Computed values

Calculations on ordered NaCl<sub>0.5</sub>Br<sub>0.5</sub> (R-3m) with PBE yield a lowest q = 0 optical phonon frequency ν<sub>opt</sub> (minus sign if imaginary) of 86.28 1/cm, a ⟨ε<sub>∞</sub>⟩ of 2.669, a static refractive index n(0) averaged over directions of 1.634 and a refractive index difference n<sub>e</sub> − n<sub>o</sub> of -0.006. Calculations on ZnCdTe2 (P-4m2) (+3.6% biaxial strain in the (001) plane, other dimensions held) with PBEsol+D3(BJ)+U (remark: without LO-TO splitting) yield a highest Γ-point phonon frequency of 162 1/cm. With AM05, we obtain for MoCrN<sub>2</sub> (P4/mmm) a computed E<sub>g</sub> of 0.00 eV. With r2SCAN, we obtain for ScLu<sub>2</sub>YO<sub>6</sub> (R3) (+1% biaxial strain in the (11-20) plane) a volume per atom of 14.5 Å3/atom. Calculations on AlN (Fm-3m) with PBE yield an energy relative to zinc blende of 140.3 meV/atom. With PBE, we obtain for fluorite-type NiSi<sub>2</sub> (remark: without LO-TO splitting) a highest Γ-point phonon frequency of 313 1/cm. With rSCAN, we obtain for FeBi<sub>2</sub>LuO<sub>6</sub> (R3) a computed E<sub>g</sub> of 1.91 eV. Calculations on thortveitite-type Y<sub>2</sub>Si<sub>2</sub>O<sub>7</sub> with r2SCAN yield a computed E<sub>g</sub> of 5.39 eV.